Calculated properties

According to PBEsol on r2SCAN geometries, Si_i migration in titanium diboride (TiB2) in P6/mmm, no. 191 (remark: not checked against measurements) has a migration barrier within the (001) plane of 3.10 eV, an upper-bound activation energy for migration in three dimensions of 3.38 eV, a true interstitial energy above the ground-state configuration on a host lattice site of 2.51 eV and an interstitial migration energy E_m along a path that never takes a substitutional site of 0.59 eV. According to RPBE, the Cu–vacancy pair moving on the W sublattice in bcc wolfram (path: the lowest for long-range travel) has an E_mig of 1.75 eV.